Calculated properties

| Crystal | Space group | System | Theory | Remark | Result |
|---|---|---|---|---|---|
| orthorhombic NbW$_6$ | Fmmm, no. 69 | - | DFT (PBEsol) | doubtful: the k-mesh, or the interpolation on it, may be too coarse | near-Fermi-level density of states (DOS, window half-width ≈ 0.2 eV) 0.399 states/eV per atom |
| zinc-blende SiGe | F$\bar{4}$3m, no. 216 | +0.5% (001) biaxial strain | MACE-MPA-0 (machine-learned potential) | - | strain energy per atom 0.396 meV atom⁻¹; mean in-plane normal stress in the tension-positive convention 0.586 GPa |
| HfZrSe$_3$Te | - | two-dimensional (2D) nanosheet, +0.5% in-plane biaxial strain | PET-OMAD-S (machine-learned potential) | - | strain energy per atom 0.383 meV atom⁻¹; mean in-plane 2D stress (positive = tensile) 0.301 N/m |
| Zr2N | P42/mnm | - | DFT (PBEsol) | - | near-Fermi-level density of states (DOS, window half-width ≈ 0.2 eV) 0.522 states/eV per atom |